crystal; symmetry; case; theory; volume [Å³ per atom]
trigonal CaCu2Sn2Y; P-3m1, No. 164; -; r2SCAN; 22.5
trigonal SSe5Ti2V; P3m1, No. 156; -; rev-vdW-DF2; 20.4
orthorhombic F6NO2Pt; Cmmm, No. 65; -; rev-vdW-DF2; 12.9
monoclinic CdPb4Te5; C2/m, No. 12; at 4.5 GPa; GFN1-xTB (tight binding); 28.4
DyLi2Pb; Fm-3m; -; MACE-MPA-0 (machine-learned potential); 19.9
monoclinic CdO6Sr4Zn; C2/m, No. 12; at 2 GPa; PBEsol; 15.1
triclinic C6H10Cl4N4Pd; P-1, No. 2; -; r2SCAN+D3(BJ); 12.3
trigonal BaCaO6Ru2; P3m1, No. 156; -; SevenNet-0 (machine-learned potential); 15.0